Simulation summary

1. gallium nitride, biaxially strained by -1% in the (0001) plane: r2SCAN static permittivity 10 [experiment: unstrained GaN (P63mc): static permittivity = 9 (300 K)]